DFT results

Compound; Symmetry; Functional; Result
monoclinic Ba4Ni4SiGe7; Cm, monoclinic; GGA-PBEsol; "mean distance from Ge to its 3 nearest neighbours 2.496 Å; mean distance from Si to its 3 nearest neighbours 2.466 Å"
Pb3GeSe4; Pm; rVV10; "mean distance from Ge to its 3 nearest neighbours 2.641 Å; mean distance from Pb to its 3 nearest neighbours 2.859 Å"
monoclinic Rb2PbGe2Se4; C2/m, monoclinic; HSE; mean distance from Ge to its 3 nearest neighbours 2.588 Å